We ran r2SCAN meta-GGA on Ti2RhB2 [Cmmm] and found that its calculated band gap is 0.00 eV.
We ran r2SCAN meta-GGA on RbThAu4 [P6/mmm] and found that its calculated band gap is 0.00 eV.
We ran DD-r2SCANH with spin-orbit coupling on Ag2MgI4 [I-42m] and found that its calculated band gap is 4.08 eV.
When NaNbO3 [R3m] is calculated with HSE06 hybrid DFT, the calculated band gap is 3.78 eV. As measured, NaNbO3 (Pbcm) has a band gap of 3.48 eV.
When matlockite-type BaClF [P4/nmm] is calculated with HSE06 hybrid DFT, the calculated band gap is 6.83 eV.
We ran HSE06 hybrid DFT on Ca2AgCl5 [Cm] and found that its calculated band gap is 5.11 eV.
We ran GW (G₀W₀@r2SCAN) on RbHClF [Pmn21] and found that its calculated band gap is 9.04 eV.
We ran HSE06 with spin-orbit coupling on HgPt4S5 [P2/c] and found that its calculated band gap is 1.66 eV.